First-principles data

[r2SCAN+D3(BJ)-ATM] orthorhombic Al1 Cu1 Mg1 (Imma), at 15 GPa: volume = 13.6 Å³/atom
[OFR2] orthorhombic Al1 B4 N5 (Imm2): volume = 6.8 Å³/atom
[DFT-r2SCAN] cubic Ir4 Mg3 Zr1 (Im3̄m): volume = 15.5 Å³/atom
[PET-OMat-S (machine-learned potential)] cubic Cu1 Ni1 (Pm3̄m): volume = 11.2 Å³/atom
[r2SCAN+SOC] tetragonal Al1 Mo2 Ru4 Si5 (I4/mmm): volume = 12.9 Å³/atom
[DFT-r2SCAN] monoclinic Be1 Mg3 S2 Se1 Te1 (Cm): volume = 23.7 Å³/atom
[PET-OMAD-S (machine-learned potential)] monoclinic As4 Ta3 W1 (C2): volume = 16.7 Å³/atom
[DFT-PBEsol] CsRbScInO4 (P2/m): volume = 15.6 Å³/atom
[DFT (LDA)] triclinic B2 O3 Pb1 S3 Zr1 (P1): volume = 16.2 Å³/atom
[AM05] tetragonal Cu1 Ga1 Hg2 Se4 (I4̄): volume = 25.7 Å³/atom
[LDA+SOC] tetragonal Au2 Cd1 I4 (I4̄2m): volume = 33.0 Å³/atom
[PET-OMat-S (machine-learned potential)] monoclinic Cd1 Pb1 Sn2 Te4 (P2/m): volume = 32.5 Å³/atom